Simulation summary

cubic copper (space group Fm-3m, No. 225), pair of substitutional magnesium (replacing copper) and interstitial nitrogen atoms, separated by 3.05 Å, 3 host atoms adjacent to both, 6 Cu around N, 108-site supercell by DFT-r2SCAN → excess relaxation volume of the pair over the two separated defects combined 0.2 Å3, maximum host-atom displacement 0.18 Å, q_Bader(Mg) 1.53 e, closest Mg-Cu contact 2.57 Å, Mg off-site displacement 0.01 Å, q_Bader(N) -1.22 e